bare TiN(100) versus amorphous SiO2 with 4.1 OH per nm², initial uptake of tricarbonyl(trimethylenemethane)ruthenium after the inhibitor benzenethiol (100 Pa; a layer with a one-molecule gap in each cell wherever it stays), precursor at 10 Pa by transition-state theory on optB88-vdW//r2SCAN+rVV10 (no better than guessing on published processes) (remark: r2SCAN+rVV10 missed its lab check on sticking probabilities; first steps on ideal surfaces, not a film's selectivity; one patch of a glass that a learned potential made; the limits are for a further step that takes 1 s or no time; the reference surface relaxed to a lower form; the slab has a lower form; this approach missed its lab check on selectivity; uptake on TiN(100) is rough) => lower bound on log10 of the TiN(100):SiO₂ uptake-rate ratio at 250 °C -4.7, lower bound on log10 of the TiN(100):SiO₂ uptake-rate ratio at 350 °C -5.1, upper limit of the base-10 logarithm of the uptake rate on TiN(100) relative to SiO₂ at 250 °C -2.5, upper limit of the base-10 logarithm of the uptake rate on TiN(100) relative to SiO₂ at 350 °C 0.0